HSE06 gives orthorhombic MgGePAs in I2_12_12_1, #24 a calculated band gap Eg of 1.99 eV.